Q: What does DFT-HSE06 give for Al3Co2 in P-3m1 (remark: without LO-TO splitting)?
A: The highest-frequency Γ mode without LO–TO splitting is 384 cm⁻¹.

Q: What does PET-OMAD-S (machine-learned potential) give for Sc2In3GaN6 in C2/m (remark: without LO-TO splitting)?
A: The highest-frequency Γ mode without LO–TO splitting is 587 cm⁻¹.

Q: What does PBEsol+D3 give for BaSrAgBi in F-43m (at 4 GPa) (remark: without LO-TO splitting)?
A: The highest-frequency Γ mode without LO–TO splitting is 118 cm⁻¹.

Q: What does DFT-r2SCAN give for Mg2BaSeS2 in Immm (uniaxial strain ∥ [001]: -1.5%) (remark: without LO-TO splitting)?
A: The highest-frequency Γ mode without LO–TO splitting is 314 cm⁻¹.

Task: estimate the DFT-r2SCAN result for ditungsten nitride in P63/mmc (under biaxial strain of +1.5% in the (10-10) plane) (remark: without LO-TO splitting).
Answer: highest-frequency Γ mode without LO–TO splitting 548 cm⁻¹

Q: What does DFT-HSE06 give for Tl3Pd2 in P-3m1 (remark: without LO-TO splitting)?
A: The highest-frequency Γ mode without LO–TO splitting is 145 cm⁻¹.

Task: estimate the DFT-r2SCAN result for YRhPtAu in Pmmm (remark: without LO-TO splitting).
Answer: highest-frequency Γ mode without LO–TO splitting 193 cm⁻¹

Q: What does DFT-PBEsol give for RhAgS2 in P-3m1 (remark: without LO-TO splitting)?
A: The highest-frequency Γ mode without LO–TO splitting is 300 cm⁻¹.